Computed values

## hafnium cobalt silicide (HfCoSi) in No. 216
SevenNet-0 (machine-learned potential) results
formation energy: -0.72 eV/atom

## hafnium titanium oxide (Hf3TiO8) in No. 115
PBEsol results
formation energy: -3.36 eV/atom

## pre-perovskite PbTiO3
MACE-MPA-0 (machine-learned potential) results
formation energy: -2.47 eV/atom
measured: PbTiO3 (macedonite, P4mm): formation enthalpy = -1198.7 kJ/mol (298.15 K)

## TiFeO2F2 in No. 15
PBE+U results
formation energy: -2.97 eV/atom

## Sn2HfGeN4 in No. 8
LDA results
formation energy: -0.73 eV/atom

## gallium bismuth oxide (GaBiO4) in No. 152
PBE results
formation energy: -1.02 eV/atom

## Bi4NO4Cl in No. 12
SevenNet-0 (machine-learned potential) results
formation energy: -0.83 eV/atom

## Bi2SSe2, sheet
PBEsol results
formation energy: -0.37 eV/atom

## VW2CN2 in P3m1
PET-MAD-S 1.6 (machine-learned potential) results
formation energy: -0.53 eV/atom

## LaSnAlTiO6 in No. 216
PBEsol results
remark: doubtful: it includes the strain energy of another functional's geometry
formation energy: -2.81 eV/atom

## intermetallic LuVCd in No. 42
PBEsol results
formation energy: 0.16 eV/atom

## scandium indium aluminum nitride (Sc2InAlN4) in No. 166
PET-OMat-S (machine-learned potential) results
formation energy: -1.14 eV/atom

## MoReS3Te in No. 156
LDA results
remark: doubtful: it includes the strain energy of another functional's geometry
formation energy: -0.61 eV/atom

## magnesium zinc sulfide (Mg3ZnS4) in No. 187
SevenNet-l3i5 (machine-learned potential) results
formation energy: -1.20 eV/atom

## hafnium niobium carbide (Hf3Nb3C4) in No. 156
r2SCAN results
formation energy: -0.65 eV/atom

## Sn2C3Si3 in No. 160
PBE results
formation energy: 0.39 eV/atom